the reaction H2O* + Cl* → HCl* + OH* on Si-terminated NiSi2(111) / harmonic transition-state theory on r2SCAN+rVV10//rev-vdW-DF2 (remark: the same calculation in rev-vdW-DF2 missed its lab check on barriers) / log10 of the backward rate constant in s⁻¹ (300 °C, per site at unit coverages): 11.3